DFT results

ScAuSn [P6_3/mmc] was studied in revTPSS, where its average DOS within approximately ±0.2 eV of the Fermi level equals 0.396 states/eV per atom.